Computed values

With DFT (r2SCAN), we obtain for intermetallic ErRhGa (Pnma, No. 62) an electron occupation of the 4p subshell per gallium atom of 2.1 and an EF-referenced center of mass of the occupied Ga 4p partial DOS of -2.87 eV. Calculations on V2PtN (vanadium platinum nitride) (Cmcm, No. 63) with DFT (r2SCAN) yield an electron occupation of the 3d subshell per vanadium atom of 3.7, an EF-referenced center of mass of the occupied V 3d partial DOS of -2.74 eV, an electron occupation of the 5d subshell per platinum atom of 8.8, an EF-referenced center of mass of the occupied Pt 5d partial DOS of -4.15 eV, an electron occupation of the 2p subshell per nitrogen atom of 4.1 and an EF-referenced center of mass of the occupied N 2p partial DOS of -6.50 eV. With r2SCAN+rVV10, we obtain for C7H8N6O2S (P-1, No. 2) an electron occupation of the 2p subshell per carbon atom of 2.5, a centre of gravity of the occupied C 2p states with respect to the top of the valence band of -5.68 eV, an electron occupation of the 1s subshell per hydrogen atom of 0.6, a centre of gravity of the occupied H 1s states with respect to the top of the valence band of -6.18 eV, an electron occupation of the 2p subshell per oxygen atom of 4.4 and a centre of gravity of the occupied O 2p states with respect to the top of the valence band of -3.87 eV. Calculations on Rb4BaGe3O9 (C2, No. 5) with DFT (r2SCAN) yield an electron occupation of the 4p subshell per germanium atom of 1.0, a centre of gravity of the occupied Ge 4p states with respect to the top of the valence band of -3.38 eV, an electron occupation of the 2p subshell per oxygen atom of 5.2 and a centre of gravity of the occupied O 2p states with respect to the top of the valence band of -1.55 eV. With DFT (r2SCAN), we obtain for MnZr3Se6 (R-3) an electron occupation of the 3d subshell per manganese atom of 5.4, an EF-referenced center of mass of the occupied Mn 3d partial DOS of -3.62 eV, an electron occupation of the 4d subshell per zirconium atom of 2.8, an electron occupation of the 4p subshell per selenium atom of 4.6 and an EF-referenced center of mass of the occupied Se 4p partial DOS of -3.83 eV. Calculations on intermetallic Ti4Ir7Sn6 (Im-3m, No. 229) with DFT (r2SCAN) yield an electron occupation of the 5p subshell per tin atom of 2.9 and an EF-referenced center of mass of the occupied Sn 5p partial DOS of -4.12 eV. Calculations on intermetallic GdPd2In (Fm-3m, No. 225) with DFT (r2SCAN) yield an electron occupation of the 5s subshell per indium atom of 1.2, an EF-referenced center of mass of the occupied In 5s partial DOS of -5.88 eV, an electron occupation of the 5p subshell per indium atom of 2.2 and an EF-referenced center of mass of the occupied In 5p partial DOS of -2.62 eV. With DFT (r2SCAN), we obtain for La3CuGe (C2/m) an electron occupation of the 5d subshell per lanthanum atom of 2.2, an EF-referenced center of mass of the occupied La 5d partial DOS of -1.48 eV, an electron occupation of the 4f subshell per lanthanum atom of 0.1, an EF-referenced center of mass of the occupied La 4f partial DOS of -1.17 eV, an electron occupation of the 3d subshell per copper atom of 9.6 and an EF-referenced center of mass of the occupied Cu 3d partial DOS of -3.31 eV. With r2SCAN+rVV10, we obtain for CsLuPo2 (R-3m, No. 166) an electron occupation of the 5p subshell per cesium atom of 6.0, a centre of gravity of the occupied Cs 5p states with respect to the top of the valence band of -9.31 eV, an electron occupation of the 5d subshell per lutetium atom of 1.8, a centre of gravity of the occupied Lu 5d states with respect to the top of the valence band of -2.63 eV, an electron occupation of the 4f subshell per lutetium atom of 14 and a centre of gravity of the occupied Lu 4f states with respect to the top of the valence band of -5.37 eV. With DFT (r2SCAN), we obtain for Pb2HoAl3O8 (Pn-3m) an electron occupation of the 3p subshell per aluminum atom of 0.7, a centre of gravity of the occupied Al 3p states with respect to the top of the valence band of -3.34 eV, an electron occupation of the 2p subshell per oxygen atom of 5.1 and a centre of gravity of the occupied O 2p states with respect to the top of the valence band of -2.17 eV. Calculations on Y2IrAgC (yttrium iridium silver carbide) (P4/mmm, No. 123) with DFT (r2SCAN) yield an electron occupation of the 2p subshell per carbon atom of 3.4 and an EF-referenced center of mass of the occupied C 2p partial DOS of -4.20 eV. Calculations on BeAl2S4 (beryllium aluminum sulfide) (I-42m, No. 121) with DFT (r2SCAN) yield an electron occupation of the 3p subshell per aluminum atom of 1.6, an electron occupation of the 3p subshell per sulfur atom of 4.7 and a centre of gravity of the occupied S 3p states with respect to the top of the valence band of -2.20 eV. Calculations on intermetallic IrPdPt (P3m1, No. 156) with DFT (r2SCAN) yield an electron occupation of the 5d subshell per iridium atom of 7.8, an EF-referenced center of mass of the occupied Ir 5d partial DOS of -3.44 eV, an electron occupation of the 4d subshell per palladium atom of 9.2, an EF-referenced center of mass of the occupied Pd 4d partial DOS of -3.05 eV, an electron occupation of the 5d subshell per platinum atom of 8.9 and an EF-referenced center of mass of the occupied Pt 5d partial DOS of -3.72 eV. With DFT (r2SCAN), we obtain for intermetallic Ti4AuIn (Cmmm, No. 65) an electron occupation of the 3d subshell per titanium atom of 2.9, an EF-referenced center of mass of the occupied Ti 3d partial DOS of -1.29 eV, an electron occupation of the 5d subshell per gold atom of 9.5, an EF-referenced center of mass of the occupied Au 5d partial DOS of -5.16 eV, an electron occupation of the 5s subshell per indium atom of 1.3 and an EF-referenced center of mass of the occupied In 5s partial DOS of -6.19 eV. With DFT (r2SCAN), we obtain for Ti2Nb3Zn3 (Pmmm) an electron occupation of the 3d subshell per titanium atom of 3.0, an EF-referenced center of mass of the occupied Ti 3d partial DOS of -1.47 eV, an electron occupation of the 4d subshell per niobium atom of 4.7, an EF-referenced center of mass of the occupied Nb 4d partial DOS of -1.81 eV, an electron occupation of the 3d subshell per zinc atom of 9.9 and an EF-referenced center of mass of the occupied Zn 3d partial DOS of -7.23 eV. Calculations on intermetallic CaRhAg (Imma, No. 74) with DFT (r2SCAN) yield an electron occupation of the 4d subshell per rhodium atom of 8.7, an EF-referenced center of mass of the occupied Rh 4d partial DOS of -1.83 eV, an electron occupation of the 4d subshell per silver atom of 9.8 and an EF-referenced center of mass of the occupied Ag 4d partial DOS of -5.19 eV.